Task: estimate the B2GP-PLYP-D3(BJ)//ωB97X-D3(BJ) result for the gas-phase dissociative ionization e⁻ + Rh(acac)(chd) → Rh(acac)⁺ + chd + 2 e⁻ (acac: acetylacetonato, chd: 1,3-cyclohexadiene) (remark: not checked against measurements).
Answer: thermodynamic threshold energy at 0 K 10.57 eV

Task: estimate the one-shot HSE06 on r²SCAN+rVV10 orbitals and geometries result for a free-standing (010) film of 6 cation layers cut from polar orthorhombic (Pca21) ZrO2 (polar axis c, bare) (remark: this method missed its lab check; the k-mesh can miss a band edge).
Answer: IP (bulk VBM, average of both sides) 8.41 eV

Task: estimate the r²SCAN result for InAs (F-43m) with Zn on 6.25% of the In sites (1.1×10²¹ cm⁻³) (periodic array of neutral dopants, at the undoped r2SCAN+rVV10 lattice, site symmetry -43m) (remark: not checked against measurements).
Answer: average Zn nearest-neighbor distance 2.483 Å, Zn off-center displacement 0.00 Å and mean bond distance between the atom to be replaced and its first neighbours in the perfect host crystal 2.634 Å

Task: estimate the LC-ωPBE-D3(BJ)/SMD//B3LYP-D4 result for the splitting of Zr(OH)3-OZr(OH)3 (model cluster for ZrO2) at its Zr–O bond by the HF2⁻ anion together with the NH4⁺ cation in aqueous medium (reactants plus 3 explicit H2O, preformed etchant complex conc. 1 M, incoming group attaches to the metal first) (remark: this method missed its lab check; includes the metal's uptake of water; the metal may hold too few waters; forms with a further bridge, which can be much lower, were left out).
Answer: ΔG of the reactant complex vs. separated reactants (25 °C) -46.4 kJ mol⁻¹, Gibbs free energy change at 25 °C from the separated reactants to transition state 1 (Zr-F bond-forming step) -31.3 kJ mol⁻¹, free energy of intermediate 1 (bond not yet cleaved, new ligand other than water bound to the metal) at 25 °C with respect to the separated reactants -97.6 kJ mol⁻¹, ΔG(separated reactants → TS2) at 25 °C with 2 H transfers in TS2 -59.4 kJ mol⁻¹, ΔG(separated reactants → Int2) at 25 °C, with the bond still intact and a new ligand other than water on the metal -87.3 kJ mol⁻¹ and G_rel of intermediate 3 (bond intact, new non-H2O ligand on metal, zero at separated reactants, 25 °C) -152.4 kJ mol⁻¹

Task: estimate the LC-ωPBE-D3(BJ)/SMD//B3LYP-D4 result for the formation of ZrF3Cl and Zr(OH)3(NH2) from HCl and Zr(OH)3(NHZrF3) in aqueous solution (un-ionized molecules at 1 M in pure water, without explicit solvation) (remark: checked against only a few measurements).
Answer: ΔG at 25 °C -78.0 kJ mol⁻¹

Task: estimate the ωB97M-V/SMD//B3LYP-D4 result for the third transition state in the aqueous cleavage of the Si-N bond of SiF2-NH in the ring SiF2NH(SiH2NH)2 (a cluster model of silicon nitride) by water (3 further explicit waters, in pure water, associative path; at this point: 2 H transfers).
Answer: Wiberg bond index of the Si–N bond to the leaving group 0.65, IAO-derived charge of the silicon center 1.86 e and leaving N atom charge (IAO) -1.15 e

Q: What does a collision-limit estimate on r²SCAN-D4//PBE0-D3(BJ) give for the gas-phase reaction BiCl → Bi + Cl (remark: not checked against measurements; spin-orbit coupling is treated only roughly)?
A: The log10 of an upper bound on the high-pressure rate constant in s⁻¹ at 200 °C is -18.5, the log10 of an upper bound on the high-pressure rate constant in s⁻¹ at 300 °C is -12.6 and the log10 of an upper bound on the high-pressure rate constant in s⁻¹ at 400 °C is -8.6.

Task: estimate the ωB97M-V//ωB97X-D3(BJ) result for gaseous Cu(NH2)(acac)⁺ (singlet, cation of: (acetylacetonato)(amido)copper) (remark: a ground state's spin is unsure; spin-contaminated).
Answer: singlet–triplet electronic energy gap (E_T − E_S) 0.09 eV